DFT results

* SbI3 [P-31m], constrained to the RuI3 lattice: r²SCAN+rVV10 Voigt–Reuss–Hill shear modulus 20.68 GPa, VRH-averaged elastic modulus E 55.30 GPa, elastic stiffness coefficient c11 89.27 GPa, elastic stiffness coefficient c12 37.43 GPa, elastic stiffness coefficient c13 43.05 GPa